DFT results

With HSE06-D3(BJ)//r²SCAN+rVV10, we obtain for the reaction Zr(OH)* + 3 F* → Zr vacancy + ZrF3(OH)(g) at a top Zr atom (originally bonded to 6 F) on β-ZrF4(100) (1.54 nm² cell) (remark: not checked against measurements) an etch product desorption energy of 3.36 eV.
Calculations on the reaction Al(HCOO)2* + F* → Al vacancy + AlF(HCOO)2(g) at a top Al atom (originally bonded to 5 F) on (112̄0) surface of α-AlF₃ (periodic surface cell, 1.39 nm² in area) with rev-vdW-DF2//r²SCAN+rVV10 (remark: not checked against measurements) yield an etch product desorption energy of 5.16 eV.
Calculations on the reaction Hf(OiPr)4* → Hf vacancy + Hf(OiPr)4(g) at a top Hf atom (originally bonded to 6 F) on (100) HfF₄ (periodic surface cell, 1.52 nm² in area) with r²SCAN+rVV10 (remark: not checked against measurements; a state may be metastable) yield an etch product desorption energy of 4.34 eV.
With rev-vdW-DF2//r²SCAN+rVV10, we obtain for the reaction Sn(OCH3)2* + 2 F* → Sn vacancy + SnF2(OCH3)2(g) at a top Sn atom (originally bonded to 5 O and 1 F) on fluorinated rutile SnO2(110), with 9.3 F per nm² (1.29 nm² cell) (remark: not checked against measurements; a state may be metastable; its electronic state is in doubt; sensitive to the slab's thickness) an etch product desorption energy of 3.37 eV.